Computed values

compound  symmetry  system  theory  remark  result  measured
BiTaSe4  I41/a  -  r2SCAN+D3(BJ)-ATM  -  calculated minimum direct energy gap 0.794 eV  -
high-pressure clinoenstatite (MgSiO3)  C2/c  at 2 GPa  r²SCAN  -  calculated minimum direct energy gap 5.781 eV  MgSiO3 (enstatite, Pbca) at ambient pressure: band gap 8.8 eV (300 K, normal-incidence specular reflectance)
SnGe₅Se₅Te  P3m1, no. 156  at 1.5 gigapascals  B3LYP  doubtful: it relaxed to a cell whose proportions differ from the given one's by over 8%  calculated minimum direct energy gap 1.620 eV  -
GaNiTa  F-43m, no. 216  ε_biax = -1% in the (001) plane  HSE06  -  calculated minimum direct energy gap 0.351 eV; strain energy per atom 3.279 meV per atom; mean in-plane normal stress in the tension-positive convention -3.450 GPa  -
BeCuGaSe3  Cm  -  PBE0  -  calculated minimum direct energy gap 2.474 eV  -
Al₅GaP₆  P-4m2, no. 115  at 2 gigapascals  evGW@r2SCAN  -  calculated minimum direct energy gap 2.466 eV  -
GaAuTe₂  P1, no. 1  ε_biax = +1% in the (001) plane  M08-SO  -  calculated minimum direct energy gap 2.932 eV  -
Lu₂MgGeO₆  R3, no. 146  lattice parameters set to MgIn₂GeO₆ values  B3PW91  -  calculated minimum direct energy gap 6.484 eV  -